{"formula": "the reaction Ta(CO)* → Ta* + CO* on Al-terminated Al3Ta(110)", "xc": "r2SCAN+rVV10//rev-vdW-DF2", "remark": "this method puts whole depositions too far uphill", "reaction energy with each species adsorbed separately [eV]": 1.44}
{"formula": "H2 adsorbed on bare amorphous InGaZnO4", "case": "coverage 0.86 per nm², intact", "xc": "r2SCAN+rVV10", "remark": "not checked against measurements; one small patch, and a learned potential made the glass", "adsorption energy, defined as E(adsorbate/surface) − E(surface) − E(free adsorbate) [eV]": -0.23}
{"formula": "isolated slab with 5 metal-atom layers built from bulk ferroelectric Pca21 HfO₂ in the (111) orientation", "case": "Ps along c, 1 × (F⁻ adsorbed on the + face, F replacing O on the − face) per cell of area 45 Å²", "xc": "r2SCAN+rVV10", "remark": "not checked against measurements", "interlayer relaxation between cation layers 1 and 2 relative to the bulk (numbered from the positive polar surface) [%]": 0.1, "interlayer relaxation between cation layers 2 and 3 relative to the bulk (numbered from the positive polar surface) [%]": -0.1, "interlayer relaxation between cation layers 3 and 4 relative to the bulk (numbered from the positive polar surface) [%]": 0.2, "interlayer relaxation between cation layers 4 and 5 relative to the bulk (numbered from the positive polar surface) [%]": -0.4}
{"formula": "the fcc Cu(111) / hcp Ru(10-10) junction", "case": "listed from the bottom up, matched at 10:5 surface cells, strained by up to 1.8%, each crystal's close-packed rows turned from the last one's by 19°", "xc": "r2SCAN meta-GGA", "remark": "an idealized interface", "interface distance d_int between the bottom Cu and top Ru slabs [Å]": 2.29, "shortest Cu–Ru distance across the interface between the lower Cu and upper Ru slabs [Å]": 2.51}
{"formula": "thermal ALD of Mo on Mo(110) from Mo(PhMe)2, then HI, then H2", "case": "doses: 10 Pa for 2 s then 100 Pa for 10 s then 100 Pa for 10 s, with 5 s purges", "xc": "a mean-field microkinetic model on rev-vdW-DF2 (worse than guessing on published processes)", "remark": "this model missed its lab check; the model has no sink for the precursor's carbon, so any that stays limits growth; no growth of Mo, with solid MoC favoured; that may be false, as this functional puts deposition too far uphill; the lack of growth may be false, as a ligand can't leave in the model", "net Mo loading per cycle at T = 100 °C [atoms/nm²]": 0.00}
{"formula": "the gas-phase reaction TeI2 + H2O → TeI(OH) + HI", "xc": "PBE0-D3(BJ)", "remark": "not checked against measurements; the barrier from the reactants' complex may be much higher", "Δ‡H (one step, 298 K, from separated reactants) [kJ/mol]": 132.5, "ΔS^‡ of the elementary step at 298 K and 1 bar, vs. separated reactants [J/(mol K)]": -146}
{"formula": "O₃* on O-precovered Ir(111), 9.7 O nm⁻²", "case": "1.03 nm² surface supercell", "xc": "r2SCAN+rVV10//rev-vdW-DF2", "remark": "the same calculation in rev-vdW-DF2 missed its lab check on clean surfaces; the layer rearranges into a higher form than its reference, and a lower one may exist; it may split as it lands; the search may have missed a lower arrangement of the layer", "energy of adsorption (negative = exothermic) [eV]": -1.99}
{"formula": "clean (0001) surface of ruthenium", "case": "C atom (bonded to 2 H, N and C; one of 3 alike) of intact adsorbed NEt3, coverage 0.99 × 10¹⁴ cm⁻²", "xc": "PBEsol ΔSCF on r2SCAN+rVV10 geometries", "remark": "its lab check passed, but had no case like this", "C 1s XPS peak position on a Fermi-referenced binding-energy scale calibrated with one measured line [eV]": 285.66}